Simulation summary

| crystal | symmetry | functional | electron effective mass m* [m₀] |
|---|---|---|---|
| triclinic C22H12S4 | P-1, triclinic | SG4 | 3.65 |